- orthorhombic NiPdTe (nickel palladium telluride) [Pnma, orthorhombic]: r2SCAN+rVV10 spin polarisation of the current, negative for the minority spin 0.00 %, root-mean-square Fermi velocity 3.99 10⁵ m/s, lowest plasma frequency of any direction 3.13 eV, resistivity times mean free path 17.2 10⁻¹⁶ Ω m², resistivity times mean free path, along the best axis 12.5 10⁻¹⁶ Ω m², resistivity times mean free path, along the worst axis 23.6 10⁻¹⁶ Ω m²
- orthorhombic YAu₃ intermetallic [Pmmn, orthorhombic]: r2SCAN spin polarisation of the current, negative for the minority spin 0.00 %, lowest plasma frequency of any direction 4.37 eV, highest plasma frequency of any direction 4.99 eV, resistivity times mean free path 17.0 10⁻¹⁶ Ω m², resistivity times mean free path, along the best axis 14.9 10⁻¹⁶ Ω m², resistivity times mean free path, along the worst axis 20.1 10⁻¹⁶ Ω m²
- cubic Y₄MgCo intermetallic [F4̄3m, cubic]: r2SCAN spin polarisation of the current, negative for the minority spin 0.00 %, lowest plasma frequency of any direction 0.84 eV, highest plasma frequency of any direction 0.84 eV, resistivity times mean free path 70.9 10⁻¹⁶ Ω m², resistivity times mean free path, along the best axis 70.9 10⁻¹⁶ Ω m², resistivity times mean free path, along the worst axis 70.9 10⁻¹⁶ Ω m²
- orthorhombic SrPdPb intermetallic [Pnma, orthorhombic]: r2SCAN spin polarisation of the current, negative for the minority spin 0.00 %, lowest plasma frequency of any direction 2.75 eV, highest plasma frequency of any direction 3.42 eV, resistivity times mean free path 24.8 10⁻¹⁶ Ω m², resistivity times mean free path, along the best axis 21.4 10⁻¹⁶ Ω m², resistivity times mean free path, along the worst axis 33.6 10⁻¹⁶ Ω m²
- monoclinic Ni₃Te₄ (nickel telluride) [C2/m, monoclinic]: r2SCAN spin polarisation of the current, negative for the minority spin 0.00 %, lowest plasma frequency of any direction 3.76 eV, highest plasma frequency of any direction 4.54 eV, resistivity times mean free path 15.4 10⁻¹⁶ Ω m², resistivity times mean free path, along the best axis 13.1 10⁻¹⁶ Ω m², resistivity times mean free path, along the worst axis 18.1 10⁻¹⁶ Ω m²
- trigonal PtTe₂ (platinum telluride) [P3̄m1, trigonal]: r2SCAN+D4 spin polarisation of the current, negative for the minority spin 0.00 %, root-mean-square Fermi velocity 6.16 10⁵ m/s, plasma frequency along a 4.03 eV, plasma frequency along b 4.03 eV, plasma frequency along c 3.90 eV, lowest plasma frequency of any direction 3.90 eV
- orthorhombic Ba₂In₂Bi₃ intermetallic [Cmcm, orthorhombic]: r2SCAN spin polarisation of the current, negative for the minority spin 0.00 %, lowest plasma frequency of any direction 1.74 eV, highest plasma frequency of any direction 2.77 eV, resistivity times mean free path 41.1 10⁻¹⁶ Ω m², resistivity times mean free path, along the best axis 30.1 10⁻¹⁶ Ω m², resistivity times mean free path, along the worst axis 65.1 10⁻¹⁶ Ω m²
- tetragonal CaCu₄P₃ (calcium copper phosphide) [P4/mmm, tetragonal]: r2SCAN spin polarisation of the current, negative for the minority spin 0.00 %, lowest plasma frequency of any direction 4.13 eV, highest plasma frequency of any direction 4.43 eV, resistivity times mean free path 17.8 10⁻¹⁶ Ω m², resistivity times mean free path, along the best axis 15.9 10⁻¹⁶ Ω m², resistivity times mean free path, along the worst axis 18.9 10⁻¹⁶ Ω m²
- tetragonal Mg₄CuIn intermetallic [I422, tetragonal]: r2SCAN spin polarisation of the current, negative for the minority spin 0.00 %, lowest plasma frequency of any direction 6.12 eV, highest plasma frequency of any direction 6.56 eV, resistivity times mean free path 11.3 10⁻¹⁶ Ω m², resistivity times mean free path, along the best axis 10.7 10⁻¹⁶ Ω m², resistivity times mean free path, along the worst axis 12.8 10⁻¹⁶ Ω m²
- Cs2HgAsI6 [Fm-3m]: r2SCAN+rVV10 spin polarisation of the current, negative for the minority spin 0.00 %, root-mean-square Fermi velocity 7.47 10⁵ m/s, lowest plasma frequency of any direction 2.73 eV, resistivity times mean free path 51.8 10⁻¹⁶ Ω m², resistivity times mean free path, along the best axis 51.8 10⁻¹⁶ Ω m², resistivity times mean free path, along the worst axis 51.8 10⁻¹⁶ Ω m²
- orthorhombic Rh₃Sb (rhodium antimonide) [Pmmn, orthorhombic]: r2SCAN spin polarisation of the current, negative for the minority spin -7 %, lowest plasma frequency of any direction 3.55 eV, highest plasma frequency of any direction 3.99 eV, resistivity times mean free path 11.1 10⁻¹⁶ Ω m², resistivity times mean free path, along the best axis 10.2 10⁻¹⁶ Ω m², resistivity times mean free path, along the worst axis 13.3 10⁻¹⁶ Ω m²
- orthorhombic Y₄Zn₃Ga intermetallic [Pmm2, orthorhombic]: r2SCAN spin polarisation of the current, negative for the minority spin 5 %, lowest plasma frequency of any direction 1.95 eV, highest plasma frequency of any direction 4.55 eV, resistivity times mean free path 16.9 10⁻¹⁶ Ω m², resistivity times mean free path, along the best axis 10.1 10⁻¹⁶ Ω m², resistivity times mean free path, along the worst axis 47.7 10⁻¹⁶ Ω m²
- orthorhombic InSnBi intermetallic [Pnma, orthorhombic]: r2SCAN+rVV10 spin polarisation of the current, negative for the minority spin 0.00 %, root-mean-square Fermi velocity 8.95 10⁵ m/s, lowest plasma frequency of any direction 5.40 eV, resistivity times mean free path 13.0 10⁻¹⁶ Ω m², resistivity times mean free path, along the best axis 10.6 10⁻¹⁶ Ω m², resistivity times mean free path, along the worst axis 16.1 10⁻¹⁶ Ω m²
- orthorhombic Ta₂Pd intermetallic [Fmmm, orthorhombic]: r2SCAN spin polarisation of the current, negative for the minority spin 0.00 %, lowest plasma frequency of any direction 4.92 eV, highest plasma frequency of any direction 6.93 eV, resistivity times mean free path 8.4 10⁻¹⁶ Ω m², resistivity times mean free path, along the best axis 5.4 10⁻¹⁶ Ω m², resistivity times mean free path, along the worst axis 12.1 10⁻¹⁶ Ω m²
- KBa3Bi4O12 [Pmm2]: r2SCAN+rVV10 spin polarisation of the current, negative for the minority spin 0.00 %, root-mean-square Fermi velocity 8.57 10⁵ m/s, lowest plasma frequency of any direction 3.55 eV, resistivity times mean free path 31.4 10⁻¹⁶ Ω m², resistivity times mean free path, along the best axis 30.2 10⁻¹⁶ Ω m², resistivity times mean free path, along the worst axis 33.2 10⁻¹⁶ Ω m²
- Ti₂InN MAX phase: r2SCAN spin polarisation of the current, negative for the minority spin 0.00 %, lowest plasma frequency of any direction 3.22 eV, highest plasma frequency of any direction 3.39 eV, resistivity times mean free path 17.2 10⁻¹⁶ Ω m², resistivity times mean free path, along the best axis 15.2 10⁻¹⁶ Ω m², resistivity times mean free path, along the worst axis 18.4 10⁻¹⁶ Ω m²